Relaxed structures from a DFT study of these cases:
- an O vacancy with added 2 F near the interface of orthorhombic HfO2(100) on amorphous SiO2
- an O vacancy near the interface of orthorhombic HfO2(100) on amorphous SiO2

They can include metastable forms and reference structures, such as a clean host or a free molecule. Learned potentials proposed many of the starting structures, and made any amorphous part.

A periodic cell (F2Hf50O173Si37, charge -2), relaxed in r2SCAN:
262
Lattice="11.2608 0 0 0.0512 11.2991 0 0 0 25.829" pbc="T T T"
O 11.175 10.221 0.046
O 2.861 5.987 0.117
O 9.642 7.968 0.088
O 6.73 1.009 0.19
O 9.29 1.9 0.231
O 4.921 7.57 0.191
O 0.361 6.781 0.313
O 7.24 8.765 0.266
O 4.799 4.056 0.391
O 2.469 10.908 0.4
Hf 9.083 4.091 0.893
Hf 2.404 1.852 0.956
Hf 1.086 4.984 1.001
Hf 3.563 9.282 1.107
Hf 11.225 8.573 1.215
Hf 4.582 5.792 1.266
Hf 6.836 10.565 1.313
Hf 10.44 0.663 1.431
Hf 5.871 2.758 1.368
Hf 8.143 7.303 1.552
O 8.825 10.793 1.718
O 4.212 1.566 1.785
O 10.904 3.594 1.777
O 6.521 6.085 1.776
O 1.859 8.396 1.878
O 7.655 3.302 2.412
O 2.027 3.38 2.45
O 5.223 10.041 2.355
O 0.973 1.095 2.46
O 8.999 5.449 2.464
O 3.124 5.55 2.611
O 4.169 7.819 2.643
O 9.883 7.946 2.623
O 11.023 10.216 2.673
O 6.457 0.977 2.753
O 7.437 9.028 2.829
O 0.663 6.111 2.944
O 5.241 4.017 2.986
O 2.99 10.639 3.036
O 9.771 1.632 3.137
Hf 4.584 0.46 3.589
Hf 0.249 2.859 3.606
Hf 7.084 5.205 3.604
Hf 2.4 7.289 3.59
Hf 9.254 9.735 3.676
Hf 5.739 8.405 3.926
Hf 7.896 1.849 4.005
Hf 3.425 4.053 3.991
Hf 10.138 6.323 3.999
Hf 1.259 10.854 3.981
O 3.468 1.947 4.443
O 10.291 4.199 4.536
O 5.658 6.383 4.503
O 1.245 8.748 4.508
O 8.104 11.104 4.565
O 0.504 1.303 5.031
O 5.079 10.289 4.997
O 7.256 3.581 5.073
O 2.708 5.803 5.103
O 9.496 8.144 5.086
O 1.661 3.541 5.224
O 3.914 8.041 5.25
O 6.134 1.309 5.301
O 8.467 5.766 5.282
O 10.692 10.362 5.252
O 0.128 6.518 5.732
O 6.914 8.761 5.672
O 2.465 11.048 5.724
O 9.109 2.017 5.785
O 4.588 4.213 5.76
Hf 2.309 1.807 6.249
Hf 0.066 8.597 6.232
Hf 6.81 10.86 6.221
Hf 9.074 4.048 6.29
Hf 4.521 6.304 6.258
Hf 10.329 0.635 6.587
Hf 5.841 2.885 6.625
Hf 1.327 5.122 6.622
Hf 8.089 7.391 6.568
Hf 3.659 9.628 6.561
O 6.37 6.209 7.126
O 4.122 1.729 7.16
O 10.89 3.96 7.202
O 1.895 8.52 7.155
O 8.635 10.773 7.152
O 0.836 1.134 7.592
O 5.404 10.189 7.612
O 7.601 3.439 7.738
O 3.104 5.647 7.696
O 9.856 7.927 7.656
O 11.007 10.165 7.795
O 6.512 1.156 7.923
O 1.978 3.378 7.911
O 8.723 5.666 7.862
O 4.241 7.953 7.886
O 7.488 8.518 8.348
O 3.09 10.769 8.335
O 5.226 3.946 8.441
O 0.743 6.241 8.362
O 9.745 1.726 8.458
Hf 9.175 9.708 8.802
Hf 4.727 0.649 8.904
Hf 0.201 2.862 8.946
Hf 6.888 5.214 8.9
Hf 2.478 7.401 8.86
Hf 1.262 10.792 9.096
Hf 10.15 6.376 9.166
Hf 7.876 1.952 9.307
Hf 3.393 4.02 9.327
Hf 5.667 8.675 9.271
O 5.628 6.579 9.724
O 1.216 8.73 9.71
O 10.263 4.328 9.849
O 3.476 1.944 9.891
O 8.21 11.217 9.907
O 0.67 1.192 10.115
O 9.542 8.149 10.242
O 5.208 10.442 10.184
O 2.7 5.835 10.271
O 10.646 10.355 10.288
O 7.238 3.716 10.413
O 8.357 5.966 10.418
O 6.153 1.458 10.558
O 1.582 3.527 10.599
O 3.824 8.211 10.653
O 11.289 6.581 11.016
O 6.955 8.907 10.972
O 2.38 10.766 10.998
O 4.571 4.303 11.079
O 9.07 2.188 11.158
Hf 11.25 8.679 11.335
Hf 2.257 1.452 11.533
Hf 8.961 4.258 11.503
Hf 4.413 6.408 11.466
Hf 6.806 10.951 11.545
Hf 9.995 0.445 11.61
Hf 1.208 5.229 11.802
Hf 8.174 7.544 11.852
Hf 5.804 3.023 12.089
O 6.333 6.367 12.191
F 1.722 8.257 12.371
O 4.173 1.624 12.495
O 10.809 3.963 12.483
Hf 3.377 9.577 12.463
O 8.558 10.877 12.478
O 0.28 1.479 12.576
O 2.912 5.894 12.868
O 9.865 8.159 12.881
O 11.051 10.252 12.859
O 8.754 5.804 12.994
O 5.114 10.522 12.972
O 6.487 1.245 13.139
F 2.475 0.226 13.231
O 1.957 3.244 13.2
O 7.429 3.814 13.206
O 4.593 7.769 13.216
Si 0.325 2.866 13.36
Si 5.029 0.731 13.624
Si 6.073 7.23 13.605
O 7.261 8.275 13.573
O 4.66 3.673 13.733
O 0.689 5.813 13.744
Si 10.325 9.286 13.972
Si 7.778 5.138 14.133
Si 3.201 3.526 14.349
Si 2.134 6.047 14.369
O 2.854 9.496 14.368
O 6.475 6.021 14.653
O 11.088 2.706 14.843
O 0.295 8.73 14.85
O 9.185 9.641 15.076
O 2.737 4.804 15.198
O 4.86 0.788 15.251
Si 1.838 8.778 15.343
O 2.889 2.302 15.383
O 2.328 7.241 15.42
O 8.679 4.963 15.473
O 0.412 0.294 15.964
Si 11.09 1.785 16.159
Si 4.14 1.845 16.285
O 9.461 7.367 16.403
O 9.527 1.601 16.54
O 5.032 3.196 16.52
Si 9.145 8.959 16.561
Si 9.388 5.775 16.686
O 1.722 9.466 16.824
O 10.799 5.039 17.019
Si 0.509 10.481 17.168
O 0.601 2.657 17.284
O 7.488 3.075 17.262
O 7.704 9.146 17.342
O 10.341 9.708 17.384
Si 6.036 3.588 17.718
O 3.727 1.363 17.79
Si 8.699 2.177 17.795
Si 11.075 3.829 18.079
O 6.09 5.157 18.13
O 8.632 5.57 18.089
O 0.73 0.074 18.498
O 8.088 0.939 18.616
O 9.723 3.103 18.652
Si 7.019 8.902 18.822
O 5.581 2.726 19.007
Si 7.334 5.808 18.983
O 5.407 9.021 19.123
O 7.301 7.383 19.244
Si 4.26 1.836 19.279
O 0.672 4.332 19.321
O 1.287 6.891 19.676
O 7.72 9.942 19.837
Si 8.384 0.079 19.946
O 0.577 9.368 19.995
Si 0.291 10.94 19.979
O 4.696 0.522 20.084
O 9.993 11.179 20.148
O 3.297 2.663 20.31
O 7.47 5.07 20.403
Si 1.153 5.432 20.372
O 3.074 8.714 20.429
Si 1.534 8.229 20.56
Si 4.684 8.767 20.582
O 2.616 5.077 20.919
O 0.954 0.471 21.138
O 5.078 4.35 21.144
O 7.876 0.909 21.203
O 5.21 7.417 21.302
Si 3.57 3.884 21.394
O 0.151 5.536 21.641
Si 4.667 0.174 21.675
Si 6.569 4.616 21.669
O 5.094 9.913 21.655
O 0.996 7.965 22.065
O 7.215 3.265 22.242
O 3.231 0.403 22.3
Si 7.188 1.672 22.417
O 5.681 1.106 22.514
Si 1.676 0.671 22.561
O 6.479 5.755 22.81
Si 0.412 6.635 22.824
Si 5.45 7.01 22.866
O 3.4 3.636 22.987
O 1.397 2.158 23.125
O 4.055 6.671 23.578
O 10.327 6.788 23.684
O 6.158 8.202 23.71
O 1.238 10.884 23.66
O 8.035 1.367 23.755
O 1.607 6.217 23.797
Si 2.522 2.853 24.127
Si 2.811 6.953 24.626
O 3.309 1.713 24.926
O 2.655 8.479 25.108
Si 5.87 8.618 25.237
Si 7.876 1.868 25.271
Si 10.119 6.453 25.289
Si 1.167 11.049 25.258
O 1.887 3.582 25.477
O 10.649 4.805 25.509
O 7.374 3.372 25.602
O 5.197 10.043 25.607
O 0.616 1.231 25.744
O 8.58 5.883 25.781

A periodic cell (F2Hf50O173Si37), relaxed in r2SCAN:
262
Lattice="11.2608 0 0 0.0512 11.2991 0 0 0 25.829" pbc="T T T"
O 9.635 7.978 0.005
O 11.152 10.231 0.035
O 6.699 1.079 0.128
O 2.859 6.02 0.167
O 4.919 7.649 0.222
O 9.264 1.899 0.287
O 0.328 6.761 0.328
O 7.225 8.843 0.275
O 4.849 4.144 0.421
O 2.441 10.925 0.39
Hf 2.403 1.845 0.939
Hf 9.067 4.112 0.947
Hf 1.081 4.951 0.945
Hf 3.538 9.305 1.101
Hf 11.247 8.579 1.184
Hf 6.803 10.696 1.249
Hf 5.874 2.79 1.346
Hf 4.61 5.878 1.285
Hf 10.42 0.615 1.435
Hf 8.193 7.381 1.406
O 8.754 10.7 1.744
O 4.223 1.588 1.775
O 10.859 3.681 1.837
O 6.548 6.182 1.873
O 1.845 8.417 1.897
O 7.67 3.316 2.411
O 2.015 3.398 2.421
O 5.322 10.047 2.395
O 0.949 1.09 2.451
O 8.855 5.584 2.576
O 9.895 7.898 2.553
O 6.466 1.014 2.709
O 3.223 5.566 2.668
O 4.147 7.879 2.652
O 10.996 10.189 2.671
O 5.292 3.975 3.038
O 0.721 6.096 2.951
O 7.483 8.614 3.003
O 3.018 10.662 3.014
O 9.765 1.615 3.117
Hf 4.598 0.511 3.595
Hf 0.266 2.839 3.607
Hf 7.029 5.092 3.64
Hf 2.413 7.291 3.615
Hf 9.241 9.655 3.71
Hf 7.917 1.807 4.009
Hf 3.418 4.054 4.013
Hf 10.266 6.272 4.015
Hf 5.636 8.548 3.96
Hf 1.262 10.835 3.974
O 3.466 1.954 4.439
O 10.293 4.208 4.519
O 5.798 6.485 4.483
O 1.248 8.742 4.509
O 8.056 11.05 4.51
O 0.5 1.284 5.02
O 9.526 8.071 5.048
O 5.041 10.309 5.003
O 7.268 3.553 5.051
O 2.727 5.8 5.12
O 1.663 3.534 5.21
O 8.43 5.799 5.207
O 10.67 10.337 5.245
O 6.135 1.296 5.278
O 3.923 8.038 5.251
O 4.642 4.244 5.723
O 0.159 6.498 5.735
O 6.915 8.78 5.685
O 2.45 11.037 5.71
O 9.113 2.009 5.767
Hf 2.297 1.792 6.264
Hf 9.068 4.064 6.287
Hf 4.541 6.314 6.275
Hf 0.069 8.595 6.258
Hf 6.811 10.858 6.253
Hf 10.33 0.627 6.601
Hf 5.833 2.866 6.644
Hf 8.075 7.388 6.583
Hf 3.635 9.633 6.598
Hf 1.352 5.104 6.659
O 4.12 1.724 7.145
O 6.381 6.198 7.121
O 8.64 10.764 7.131
O 10.886 3.947 7.18
O 1.899 8.511 7.152
O 0.84 1.123 7.591
O 9.854 7.916 7.634
O 5.397 10.184 7.612
O 7.606 3.424 7.71
O 3.136 5.636 7.695
O 8.731 5.654 7.832
O 11.006 10.156 7.795
O 6.511 1.147 7.905
O 1.977 3.37 7.901
O 4.248 7.937 7.867
O 7.488 8.507 8.338
O 3.083 10.767 8.329
O 9.747 1.709 8.438
O 5.231 3.919 8.428
O 0.755 6.228 8.357
Hf 9.17 9.698 8.815
Hf 4.736 0.64 8.923
Hf 6.897 5.193 8.912
Hf 2.495 7.391 8.885
Hf 0.2 2.85 8.954
Hf 1.26 10.78 9.121
Hf 10.158 6.358 9.171
Hf 7.885 1.932 9.314
Hf 3.399 4 9.347
Hf 5.667 8.657 9.285
O 5.635 6.556 9.708
O 1.212 8.718 9.699
O 10.261 4.315 9.832
O 3.472 1.929 9.886
O 8.188 11.198 9.873
O 0.658 1.186 10.12
O 9.549 8.134 10.226
O 5.196 10.427 10.184
O 2.7 5.816 10.267
O 10.642 10.344 10.292
O 7.249 3.697 10.399
O 8.363 5.948 10.402
O 6.149 1.443 10.542
O 1.586 3.515 10.588
O 3.826 8.182 10.611
O 0.03 6.564 11.008
O 6.96 8.894 10.953
O 2.372 10.755 10.997
O 9.08 2.167 11.142
O 4.58 4.289 11.066
Hf 11.252 8.663 11.342
Hf 2.263 1.438 11.548
Hf 8.963 4.243 11.51
Hf 4.412 6.393 11.467
Hf 6.803 10.937 11.548
Hf 10.02 0.435 11.629
Hf 1.211 5.215 11.812
Hf 8.177 7.532 11.853
Hf 5.805 3.011 12.107
O 6.332 6.362 12.177
F 1.734 8.239 12.351
O 4.178 1.607 12.5
O 10.816 3.942 12.471
Hf 3.376 9.569 12.497
O 8.561 10.862 12.451
O 0.299 1.466 12.586
O 2.919 5.883 12.866
O 9.867 8.148 12.872
O 11.056 10.233 12.863
O 8.755 5.793 12.983
O 5.124 10.511 12.973
O 6.495 1.233 13.126
F 2.486 0.198 13.232
O 1.968 3.234 13.194
O 7.439 3.807 13.196
O 4.594 7.77 13.192
Si 0.336 2.859 13.369
Si 5.043 0.717 13.634
Si 6.073 7.225 13.596
O 7.259 8.273 13.552
O 4.667 3.667 13.721
O 0.697 5.794 13.741
Si 10.331 9.264 13.981
Si 7.784 5.132 14.137
Si 3.212 3.508 14.353
Si 2.141 6.029 14.376
O 2.853 9.476 14.38
O 6.474 6.015 14.638
O 11.094 2.699 14.844
O 0.304 8.695 14.84
O 9.189 9.627 15.073
O 2.745 4.785 15.198
O 4.881 0.778 15.255
O 2.909 2.279 15.375
O 2.34 7.221 15.422
Si 1.837 8.753 15.359
O 8.681 4.963 15.471
O 0.417 0.282 15.961
Si 11.096 1.773 16.163
Si 4.156 1.834 16.294
O 9.462 7.362 16.398
O 9.532 1.595 16.535
O 5.038 3.191 16.521
Si 9.144 8.953 16.567
Si 9.393 5.772 16.691
O 1.718 9.446 16.83
O 10.804 5.032 17.011
Si 0.511 10.471 17.169
O 0.613 2.647 17.28
O 7.496 3.077 17.257
O 7.705 9.144 17.346
O 10.342 9.703 17.383
Si 6.046 3.587 17.721
O 3.741 1.351 17.797
Si 8.706 2.177 17.79
Si 11.086 3.823 18.071
O 6.1 5.155 18.141
O 8.64 5.573 18.095
O 0.743 0.054 18.499
O 8.094 0.936 18.607
O 9.735 3.1 18.646
Si 7.028 8.908 18.831
O 5.592 2.725 19.01
Si 7.342 5.813 18.988
O 5.417 9.038 19.139
Si 4.273 1.834 19.282
O 0.696 4.33 19.305
O 7.298 7.387 19.253
O 1.289 6.899 19.671
O 7.741 9.945 19.844
Si 8.394 0.088 19.94
O 0.552 9.365 20.037
Si 0.294 10.941 19.979
O 4.707 0.53 20.107
O 10.005 11.212 20.163
O 3.307 2.666 20.312
Si 1.174 5.432 20.349
O 7.484 5.088 20.419
O 3.073 8.74 20.423
Si 1.541 8.233 20.559
Si 4.683 8.785 20.585
O 2.639 5.095 20.907
O 0.99 0.474 21.12
O 5.093 4.36 21.148
O 7.878 0.931 21.19
O 5.186 7.43 21.322
Si 3.584 3.894 21.376
O 0.185 5.512 21.635
Si 4.685 0.182 21.694
Si 6.579 4.635 21.677
O 5.094 9.917 21.678
O 1.046 7.939 22.079
O 3.255 0.419 22.342
O 7.217 3.287 22.269
Si 7.204 1.69 22.406
Si 1.69 0.671 22.544
O 5.707 1.102 22.543
O 6.471 5.772 22.828
Si 0.439 6.611 22.806
Si 5.443 7.026 22.873
O 3.406 3.651 22.979
O 1.404 2.15 23.135
O 4.059 6.703 23.628
O 1.227 10.892 23.65
O 8.079 1.399 23.745
O 10.338 6.751 23.658
O 6.157 8.223 23.728
O 1.597 6.205 23.843
Si 2.537 2.855 24.101
Si 2.799 6.961 24.647
O 3.329 1.741 24.942
Si 7.899 1.919 25.24
Si 10.134 6.428 25.249
O 2.622 8.486 25.153
Si 5.853 8.682 25.23
Si 1.139 11.071 25.236
O 1.887 3.585 25.46
O 10.629 4.775 25.497
O 7.409 3.419 25.602
O 5.183 10.107 25.613
O 0.584 1.243 25.755
O 8.59 5.884 25.802

A periodic cell (F2Hf50O173Si37), relaxed in r2SCAN:
262
Lattice="11.2608 0 0 0.0512 11.2991 0 0 0 25.829" pbc="T T T"
O 9.634 7.98 0.007
O 11.157 10.229 0.029
O 6.697 1.078 0.137
O 2.863 6.019 0.167
O 4.923 7.644 0.22
O 9.262 1.905 0.3
O 0.329 6.763 0.33
O 7.226 8.843 0.272
O 4.843 4.138 0.425
O 2.442 10.923 0.391
Hf 2.401 1.843 0.941
Hf 1.082 4.954 0.948
Hf 9.066 4.115 0.952
Hf 3.536 9.298 1.096
Hf 11.244 8.581 1.185
Hf 4.61 5.874 1.286
Hf 6.799 10.692 1.254
Hf 10.42 0.612 1.435
Hf 5.87 2.788 1.353
Hf 8.189 7.38 1.405
O 8.751 10.698 1.745
O 4.218 1.586 1.782
O 10.858 3.682 1.84
O 6.549 6.176 1.871
O 1.843 8.416 1.894
O 7.668 3.314 2.418
O 2.012 3.392 2.426
O 5.317 10.046 2.401
O 0.946 1.087 2.454
O 8.854 5.582 2.574
O 4.146 7.875 2.649
O 9.889 7.898 2.553
O 6.462 1.012 2.715
O 3.215 5.561 2.662
O 10.993 10.188 2.672
O 0.716 6.096 2.95
O 5.287 3.975 3.039
O 7.476 8.614 3.002
O 3.014 10.659 3.025
O 9.762 1.61 3.12
Hf 4.593 0.507 3.601
Hf 0.26 2.834 3.608
Hf 7.026 5.088 3.641
Hf 2.409 7.288 3.612
Hf 9.235 9.655 3.71
Hf 7.913 1.803 4.013
Hf 3.411 4.049 4.01
Hf 10.261 6.272 4.013
Hf 5.629 8.547 3.964
Hf 1.257 10.831 3.979
O 3.462 1.947 4.449
O 10.29 4.206 4.52
O 5.791 6.483 4.477
O 1.238 8.738 4.504
O 8.047 11.044 4.517
O 0.496 1.28 5.027
O 9.518 8.069 5.046
O 5.033 10.307 5.017
O 7.261 3.548 5.053
O 2.72 5.793 5.108
O 1.657 3.527 5.21
O 8.424 5.796 5.202
O 10.662 10.334 5.247
O 6.129 1.289 5.285
O 3.915 8.035 5.25
O 4.635 4.234 5.721
O 0.151 6.495 5.732
O 6.907 8.778 5.69
O 2.439 11.028 5.725
O 9.109 2.003 5.768
Hf 2.289 1.786 6.268
Hf 9.062 4.06 6.283
Hf 4.534 6.306 6.271
Hf 0.064 8.591 6.255
Hf 6.803 10.853 6.263
Hf 10.326 0.625 6.606
Hf 5.82 2.856 6.649
Hf 8.071 7.383 6.578
Hf 3.628 9.625 6.608
Hf 1.34 5.096 6.65
O 6.377 6.194 7.109
O 1.895 8.495 7.139
O 8.635 10.764 7.137
O 4.106 1.71 7.162
O 10.876 3.936 7.182
O 0.835 1.117 7.604
O 9.849 7.915 7.632
O 5.394 10.174 7.637
O 7.598 3.413 7.706
O 3.12 5.629 7.673
O 8.727 5.647 7.822
O 11.011 10.156 7.796
O 6.49 1.138 7.919
O 1.961 3.365 7.902
O 4.243 7.924 7.863
O 0.743 6.224 8.347
O 7.488 8.503 8.338
O 9.738 1.699 8.445
O 5.219 3.92 8.418
O 3.073 10.744 8.358
Hf 9.173 9.696 8.817
Hf 6.898 5.181 8.898
Hf 2.48 7.37 8.866
Hf 4.713 0.631 8.953
Hf 0.187 2.845 8.966
Hf 1.244 10.79 9.135
Hf 10.15 6.356 9.169
Hf 7.87 1.927 9.316
Hf 3.387 3.962 9.342
Hf 5.671 8.648 9.273
O 5.645 6.55 9.688
O 1.231 8.732 9.695
O 10.247 4.309 9.831
O 3.454 1.923 9.887
O 8.189 11.189 9.892
O 0.639 1.178 10.139
O 2.699 5.79 10.242
O 9.547 8.135 10.223
O 5.126 10.393 10.237
O 10.641 10.336 10.286
O 7.222 3.695 10.389
O 8.357 5.948 10.391
O 6.144 1.418 10.551
O 1.562 3.51 10.604
O 3.827 8.133 10.573
O 11.284 6.569 10.987
O 6.944 8.891 10.954
O 9.041 2.176 11.134
O 4.58 4.263 11.055
O 2.368 10.773 11.101
Hf 11.263 8.664 11.343
Hf 4.434 6.33 11.435
Hf 8.939 4.246 11.504
Hf 9.98 0.437 11.613
Hf 2.197 1.475 11.624
Hf 6.788 10.933 11.576
Hf 1.205 5.228 11.814
Hf 8.182 7.531 11.846
Hf 5.788 2.984 12.122
O 6.344 6.336 12.16
F 1.771 8.189 12.266
Hf 3.492 9.475 12.273
O 4.165 1.57 12.454
O 10.775 4.025 12.505
O 8.534 10.873 12.478
O 0.155 1.562 12.557
O 2.946 5.857 12.824
O 11.041 10.254 12.838
O 9.863 8.161 12.865
O 8.738 5.799 12.979
O 5.112 10.503 12.98
O 4.604 7.741 13.146
O 6.455 1.229 13.158
O 1.895 3.311 13.225
O 7.428 3.801 13.198
F 2.246 0.648 13.422
Si 0.265 2.911 13.395
O 7.252 8.261 13.543
Si 4.985 0.71 13.637
Si 6.076 7.202 13.575
O 4.61 3.639 13.709
O 0.728 5.899 13.722
Si 10.336 9.284 13.967
Si 7.779 5.127 14.135
O 2.788 9.638 14.096
Si 2.19 6.11 14.324
Si 3.159 3.56 14.375
O 6.46 6 14.629
O 0.336 8.717 14.788
O 11.035 2.741 14.875
O 9.217 9.637 15.084
O 2.757 4.881 15.192
Si 1.902 8.874 15.176
O 4.794 0.807 15.251
O 2.493 7.372 15.254
O 2.852 2.38 15.443
O 8.685 4.974 15.463
O 0.394 0.318 15.95
Si 11.053 1.791 16.178
Si 4.118 1.884 16.301
O 9.502 7.364 16.381
O 5.031 3.224 16.514
O 9.495 1.591 16.574
Si 9.217 8.956 16.577
Si 9.401 5.78 16.684
O 1.848 9.549 16.659
O 10.799 5.027 17.02
Si 0.606 10.482 17.115
O 0.574 2.635 17.315
O 7.481 3.129 17.251
O 7.794 9.16 17.386
O 10.464 9.667 17.357
Si 6.029 3.634 17.715
O 3.729 1.389 17.805
Si 8.664 2.208 17.809
Si 11.061 3.827 18.094
O 6.089 5.204 18.136
O 8.631 5.605 18.081
O 0.957 11.286 18.478
O 7.996 1.003 18.639
O 9.698 3.126 18.668
Si 7.077 8.93 18.855
O 5.572 2.78 19.009
Si 7.342 5.839 18.987
O 5.458 9.059 19.139
Si 4.271 1.864 19.283
O 0.682 4.336 19.319
O 7.328 7.408 19.29
O 1.283 6.909 19.673
Si 8.421 0.127 19.923
O 7.781 9.974 19.869
Si 0.338 10.947 19.933
O 10.002 0 19.956
O 4.728 0.557 20.092
O 0.521 9.366 20.087
O 3.302 2.675 20.326
O 7.48 5.086 20.404
Si 1.171 5.442 20.353
O 3.075 8.754 20.383
Si 1.546 8.241 20.562
Si 4.687 8.796 20.566
O 2.638 5.107 20.909
O 0.978 0.477 21.116
O 8 0.924 21.239
O 5.09 4.366 21.166
O 5.175 7.44 21.314
Si 3.579 3.906 21.386
O 0.183 5.522 21.64
Si 4.696 0.197 21.675
Si 6.585 4.638 21.67
O 5.081 9.928 21.664
O 1.091 7.931 22.092
O 3.266 0.452 22.322
O 7.233 3.288 22.253
Si 7.244 1.692 22.403
Si 1.696 0.678 22.532
O 5.748 1.094 22.511
O 6.483 5.785 22.814
Si 0.452 6.613 22.813
Si 5.444 7.031 22.863
O 3.397 3.662 22.988
O 1.4 2.152 23.133
O 4.065 6.696 23.623
O 1.248 10.895 23.645
O 10.349 6.763 23.662
O 6.151 8.23 23.722
O 8.088 1.413 23.761
O 1.601 6.191 23.853
Si 2.53 2.857 24.104
Si 2.807 6.955 24.645
O 3.322 1.74 24.942
O 2.63 8.482 25.148
Si 10.136 6.431 25.25
Si 5.853 8.681 25.227
Si 1.144 11.071 25.231
Si 7.897 1.924 25.255
O 1.883 3.583 25.466
O 10.629 4.778 25.501
O 7.403 3.423 25.614
O 5.182 10.105 25.616
O 0.583 1.24 25.754
O 8.59 5.886 25.8
